Simulation summary

| Compound | Symmetry | Theory | Result |
|---|---|---|---|
| TlSi3BO8 | P-1 | DFT-r2SCAN | electron DOS mass mde 5.3 m_e; effective DOS Nc (T = 300 K) 3.1e+20 per cm³; energy difference between the first and second conduction bands 0.81 eV; hole effective mass mh* 5.8 m_e; valence-band density-of-states effective mass 6.8 m_e; effective DOS Nv (T = 300 K) 4.5e+20 per cm³ |
| In2VF6 | P21/c | r²SCAN+U | average partial charge on indium by Bader partitioning 1.24 e; average partial charge on vanadium by Bader partitioning 2.11 e; average partial charge on fluorine by Bader partitioning -0.76 e |
| Sc5Zr4N10 | C2/m | DFT-r2SCAN | bare conduction-electron plasma energy Ep 2.76 eV; minimum unscreened ħω_p over polarizations 2.34 eV; lowest plasmon frequency 1.15 eV; photon-energy span of the clear window above the plasmon 0.83 eV; solar-weighted absorptance of an optically thick sample 70 %; luminous transmittance T_lum for a 10 nm thin film 59 % |
| Sr2Pd3ZnGe4 | P-4m2 | DFT-r2SCAN | bulk modulus B 87 GPa |